First-principles data

When Pd_5 cluster on the clean W-terminated WC(0001) surface (lowest form found, unreacted with the surface) is calculated with DFT-PBEsol (remark: the same calculation in r2SCAN+rVV10 missed its lab check; a larger cell may hold a lower, longer shape), the energy per atom to break the cluster up completely into isolated adatoms on the surface is 0.16 eV, the adatom detachment energy (one atom, final state an isolated adatom) is 0.32 eV, the E_form per atom (vs. bulk metal) is -0.62 eV, the binding energy per atom relative to free atoms (positive = bound) is 5.06 eV and the energy required to break up into separate 3- and 2-atom clusters on the surface is 0.40 eV.

We ran RPBE-D3//r2SCAN+rVV10 on Mo(CO)6 adsorbed on amorphous Si2N2O with 1.7 NH2, 3.4 OH and 3.4 NH per nm² (coverage 0.85 per nm², intact) (remark: not checked against measurements; one small patch, and a learned potential made the glass; the surface is metastable, as it has a lower form) and found that its adsorption energy, negative when adsorption is favourable is -0.58 eV.

When the adjacent O_B + H_ads pair in freestanding 1L h-BN is calculated with DFT-HSE06 (remark: the same atoms are lower as another defect; depends on the cell's size; not checked against measurements), the formation energy when neutral (from O2 gas, H2 gas and α-B) is 5.46 eV.

We ran B3LYP-D4/C-PCM on the first intermediate in the aqueous cleavage of the Si-Si bond of SiH2(OH)-Si(SiH3)(GeH3)2 (a cluster model of SiGe) by HF (3 further explicit waters, etchant at 1 mol/L, associative path; at this point: adduct) and found that its internuclear distance of the scissile Si–Si bond to the leaving group is 2.364 Å, its Si–F bond distance (new bond) is 1.813 Å and its ∠(new ligand–central atom–leaving group) is 90 degrees.

We ran r2SCAN+rVV10 on a (001)-oriented anatase TiO2/ZrO2 superlattice (1 and 1 cation planes in turn, stress-free, space group C2) (remark: not checked against measurements) and found that its oxygen character of the valence-band-edge states is 0.97, its relative contribution of Ti orbitals to the CB edge is 0.90 and its relative contribution of O orbitals to the CB edge is 0.06.

We ran PBEsol at r2SCAN's lattice on the complex formed by an Au substitutional and a C substitutional in diamond cubic silicon [Fd-3m, #227] (charge 0, Cs but nearly C3v symmetry, local vibrational mode: the 2nd highest of 2) and found that its harmonic mode frequency ω (64-site supercell, Brillouin zone sampled at one point) is 632 cm^-1.

We ran DFT-r2SCAN on one additional H atom incorporated in an amorphous Ta4N5 matrix (in one cell, at the highest saddle of the easiest endless path, with nearby atoms Ta 1.72, Ta 1.80, Ta 2.00 Å away) (remark: a learned potential made the glass; no mode is imaginary here, as the unstable one also moves the host) and found that its lowest of the three local vibrational mode (LVM) frequencies of H in the frozen host is 328 cm^-1, its partial-Hessian vibrational frequency (only the H atom displaced, middle of three modes) is 1644 cm^-1 and its vibrational frequency ν_max of H (highest of 3 modes, fixed host) is 2190 cm^-1.

When a Ga atom (bonded to 4 O; 3.67 Å from the defect) at interstitial H (charge -1; as a hydroxyl; nearest metals Ga at 2.4 Å, In at 2.6 Å, In at 2.6 Å, Zn at 3.0 Å and Ga at 3.2 Å) in amorphous InGaZnO4 (cooled at 270 K/ps) is calculated with DFT-r2SCAN (remark: such values missed their lab check; a learned potential made the glass; it may ionize in a larger cell; metals trap two of the electrons, and in HSE06 such forms are almost never as stable as charge +1; includes a lasting rearrangement of the glass), the nuclear quadrupole coupling constant C_Q of ⁷¹Ga is -10.0 MHz and the EFG asymmetry parameter η is 0.89.

We ran r2SCAN on HSE06 geometries on the complex formed by an Al monovacancy and a N monovacancy in w-aluminum nitride (charge +3, spin 3/2, about Cs symmetry, nucleus: Al with 4 N at 1.87 to 1.90 Å, 1.9 Å from the atom with the most spin, mean of 2 alike) (remark: a state with opposed spins is lower; the ground state is unsure; the isotropic part lacks core polarization) and found that its ²⁷Al Fermi contact coupling A_iso is -9.30 MHz and its axial part b of the aluminum-27 hyperfine interaction (A∥ = A_iso + 2b) is 0.45 MHz.

When a Nb-on-C substitution in 4H-silicon carbide (4H polytype, quasi-cubic (k) C site, charge +2, 1 unpaired electron, Nb relaxed off the site, no free-carrier scattering, averaged over directions) is calculated with r2SCAN + T-matrix and Boltzmann transport (remark: this method missed its lab check on dopants that give free carriers; the defect's scattering is probably a little low; leaves out scattering by the defect's spin or reorientation; rough, as it's largely extrapolated to long waves), the lattice part of the thermal conductivity at room temperature with 1 × 10²¹ defects per cm³ is 50.2 W/m·K.

We ran rev-vdW-DF2 on the reaction Ti(CH3)* → Ti(CH2)* + H* on N/Ti-terminated TiN(100) (remark: this method missed its lab check; the program warned about an electronic state; the barrier may be too low, as DFT didn't follow the whole path; the top lies below the separated reactants or products) and found that its forward activation barrier from the adsorbed reactant is 0.59 eV.

We ran ωB97M-V//r2SCAN+rVV10 on the ligand transfer F* + AlCl(CH3)2 → CH3* + AlFCl(CH3), which hands CH3 to a top Si atom (originally bonded to 3 O and 1 F) on amorphous SiO2 (4.1 F nm⁻²) (1.45 nm² cell) (remark: not checked against measurements; one patch of a glass that a learned potential made) and found that its energy of adsorption before the reaction step (negative if bound) is -0.82 eV, its reaction energy from the separated reactants to the separated products is -0.56 eV, its ΔE_rxn (separated reactants → adsorbed products, before desorption) is -1.34 eV and its E_des(product) is 0.78 eV.